DFT results

At the harmonic transition-state theory on r2SCAN+rVV10//rev-vdW-DF2 level, the dissociation of adsorbed MoO2F into adsorbed MoO2 and F on O-precovered Mo(110) (10.7 O atoms per nm²) (simulation cell of 1.12 nm² in the surface plane) (remark: the same calculation in rev-vdW-DF2 missed its lab check on clean surfaces' barriers; the layer rearranges into a higher form than its reference, and a lower one may exist; the layer has a lower arrangement that the search missed; the barrier may be too high, as the path starts above the reactants' lowest state; the surface itself rearranges) shows a base-10 logarithm of the forward reaction rate constant in s⁻¹ at 200 °C of -11.6, a base-10 logarithm of the forward reaction rate constant in s⁻¹ at 300 °C of -7.4, a base-10 logarithm of the forward reaction rate constant in s⁻¹ at 400 °C of -4.5 and a log10(k_rev/s⁻¹) at 300 °C, per site at unit coverages of 2.1.